Ge3 O8 Sn1 (Immm, #71) / r2SCAN / atomic volume 10.1 Å³/atom
Pr22ThOs7Tl4 (P63mc) / r2SCAN / smallest principal plasma frequency 0.76 eV / free-carrier plasma frequency along the direction where it is highest 1.00 eV / plasma frequency for light polarized along a 0.76 eV / plasma frequency along the b axis 0.76 eV / c-axis plasma frequency 1.00 eV / Fermi velocity 0.94 10⁵ m/s
RbBa2AlTe4 (Pnma) / r²SCAN+rVV10 / crystal density 4.90 g/cc / energy relative to competing phases 51 meV atom⁻¹ / cohesive energy 3.87 eV atom⁻¹
strontium zinc phosphide (SrZn$_{2}$P$_{2}$) (P-3m1, #164), temperature: 300 / Boltzmann equation in PET-MAD, on a structure that the potential relaxed and DFT didn't / relative coherence contribution to the lattice thermal conductivity at 300 K (BTE, machine-learned potential) 1.19 % / fraction of the scattering of heat-carrying phonons arising from four-phonon (4ph) processes at 300 K in a Boltzmann transport calculation with a machine learning interatomic potential (MLIP) 12.5 % / phonon mean free path at 50% cumulative lattice thermal conductivity at 300 K (BTE, machine-learning potential) 49.3 nm / phonon thermal conductivity along a at 300 K from the BTE with MLIP force constants 10.09 W/m·K / phononic thermal conductivity κ$_{ph}$ parallel to the crystallographic b axis at 300 K from the BTE with a machine learning potential (MLP) 10.09 W/m·K / lattice thermal conductivity along the c axis at 300 K (BTE, MLIP) 7.75 W/m·K